Compound & System & Functional & Remark & Thermodynamically stable charge state with E_F at the valence band maximum of amorphous InGaZnO4 [e] & Equilibrium defect charge in the n-type limit, E_F = E_C of amorphous InGaZnO4 [e] \\
\hline
Fe_Ga+H near the a-SiO2/a-InGaZnO4 interface (model 2) & 4.1 Å into the amorphous InGaZnO4 from interface 1 & TASK & one site in one model; shallow levels aren't counted & 2 & 1 \\
an O vacancy with added N near the interface of amorphous Al2O3 on amorphous InGaZnO4 & 1.5 Å into the amorphous InGaZnO4 from interface 1 & HISS & one site in one model; shallow levels aren't counted; the passivant doesn't stay bonded at the defect; the defect moves or rebonds away from this site; a nearby site is lower; a lower state of another sort isn't counted; includes a wider rearrangement of the stack; its depth differs with its charge & 4 & -1 \\